1. dissociation step O2(a) → 2 O(a) over Ru(0001) with an adlayer of 5.9 CH3 per nm², lateral cell area: 1.02 nm²: harmonic transition-state theory on r2SCAN+rVV10//rev-vdW-DF2 (remark: the same calculation in rev-vdW-DF2 missed its lab check on clean surfaces' barriers; an adsorbed state may be short-lived) log10 of the rate constant of the forward reaction in s⁻¹ at 200 °C 12.0, log10 of the rate constant of the forward reaction in s⁻¹ at 300 °C 12.2, log10 of the rate constant of the forward reaction in s⁻¹ at 400 °C 12.3
2. reaction chd* → cyclo[CH2CHCHCHCHCH]* + H* on Rh(111) precovered with 11.9 H per nm², 1.01 nm² cell, chd: 1,3-cyclohexadiene: harmonic transition-state theory on optB88-vdW//rev-vdW-DF2 (remark: the same calculation in rev-vdW-DF2 missed its lab check on clean surfaces' barriers; may be too fast, as any rise to the separated fragments isn't counted) log10 of the rate constant of the forward reaction in s⁻¹ at 200 °C 7.6, log10 of the rate constant of the forward reaction in s⁻¹ at 300 °C 8.5, log10 of the rate constant of the forward reaction in s⁻¹ at 400 °C 9.1
3. the reaction Mo(CH2CHCHCH2)3* + O* → Mo(CH2CHCHCH2)2(CH2CHCCH2)* + OH* on Mo(110) precovered with 9.1 O per nm², 1.75 nm² cell: harmonic transition-state theory on r2SCAN+rVV10//rev-vdW-DF2 (remark: the same calculation in rev-vdW-DF2 missed its lab check on clean surfaces' barriers; may be too fast, as any rise to the separated fragments isn't counted) log10 of the forward rate constant in site⁻¹ s⁻¹ at 200 °C and unit coverages -1.2, log10 of the forward rate constant in site⁻¹ s⁻¹ at 300 °C and unit coverages 1.6, log10 of the forward rate constant in site⁻¹ s⁻¹ at 400 °C and unit coverages 3.7
4. the reaction IrCp(CO)2* → Ir(CO)2* + (Cp)* on Ir(111) precovered with 5.0 O per nm², 1.61 nm² cell: harmonic transition-state theory on r2SCAN+rVV10//rev-vdW-DF2 (remark: the same calculation in rev-vdW-DF2 missed its lab check on clean surfaces' barriers; an adsorbate's ring lies on the surface, and has nearly left its metal; DFT didn't follow the whole path; may be too fast, as any rise to the separated fragments isn't counted) log10 of the rate constant of the forward reaction in s⁻¹ at 200 °C 8.4, log10 of the rate constant of the forward reaction in s⁻¹ at 300 °C 9.2, log10 of the rate constant of the forward reaction in s⁻¹ at 400 °C 9.8
5. dissociation of adsorbed Al(CH3)2Cl into adsorbed Al(CH3)Cl and CH3 on the Al-terminated RuAl(100) surface precovered with 14.9 aluminum atoms per nm², lateral cell area: 1.07 nm²: harmonic transition-state theory on RPBE//rev-vdW-DF2 (remark: the barrier may be too high, as the path starts above the reactants' lowest state; the layer is metastable; no saddle was found on the path; may be too fast, as any rise to the separated fragments isn't counted) log10 of the rate constant of the forward reaction in s⁻¹ at 200 °C 8.4, log10 of the rate constant of the forward reaction in s⁻¹ at 300 °C 9.3, log10 of the rate constant of the forward reaction in s⁻¹ at 400 °C 9.9, log₁₀ of the surface reaction probability per collision from the gas phase at 300 °C -3.6